DFT results

Calculations on EuRu2Si2 (I4/mmm, No. 139) with PBE yield a ΔEf of -0.77 eV/atom.
Calculations on GdYH3 (Fd-3m, No. 227) with r2SCAN yield a mean atomic volume of 14.3 Å^3/atom.
Calculations on Lu2In2Hf3O12 (P1, No. 1) with PBE yield a ΔEf of -2.95 eV/atom.
With r²SCAN+rVV10, we obtain for Cs2PdAs2 (Cmcm, No. 63) (spin-unpolarized) a calculated band gap of 0.97 eV.
With PBE, we obtain for EuMgS2 (R-3m) a net magnetization of 1.75 μB per atom.
With HSE06, we obtain for Li2CuP (P6_3/mmc, No. 194) a ΔEf of -0.65 eV/atom.
Calculations on Ge2HS4Cl (P1) with HSE06 yield a calculated band gap of 3.80 eV.
Calculations on CsRbPtAs2 (I4/m, No. 87) with r2SCAN yield a ΔEf of -0.57 eV/atom.
Calculations on Fe2TiO4 (C2/c, No. 15) with r²SCAN+U yield a ρ of 4.74 g/cm3 and an energy above the convex hull of competing phases of 20 meV per atom. As measured, Fe2TiO4 (ulvöspinel, Fd-3m) has a density of 4.78 g/cm³ (specific gravity of mineral).
With r²SCAN+rVV10, we obtain for RbLu2ScO5 (P3m1, No. 156) a mean atomic volume of 14.4 Å^3/atom.
With r2SCAN, we obtain for KLi2FeO3 (Cmcm, No. 63) a largest site-resolved magnetic moment of 3.51 μ_B, a μ_0M_s of 0.00 T and an E(lowest non-FM order) − E(FM) of -224 meV per magnetic atom.
With r2SCAN, we obtain for BaMnPdAs2 (P4/nmm) a ρ of 6.75 g/cm3, an energy above the convex hull of competing phases of 58 meV per atom, a cohesive energy (E_coh) of 3.89 eV/atom and an electronic density of states at the Fermi level N(EF) of 0.20 per eV per atom.
With r2SCAN, we obtain for YZnSn (P63/mmc) a mean atomic volume of 23.1 Å^3/atom.
Calculations on CaAgF4 (I4/mcm, No. 140) with r2SCAN yield a largest site-resolved magnetic moment of 0.58 μ_B, a μ_0M_s of 0.00 T and an E(lowest non-FM order) − E(FM) of -4 meV per magnetic atom.
With r²SCAN+rVV10, we obtain for Fe2Al2O5(OH)3 (Pm, No. 6) a mean atomic volume of 8.3 Å^3/atom.
Calculations on LuBiTeO6 (P-31c, No. 163) with PBE yield a calculated direct band gap of 1.95 eV.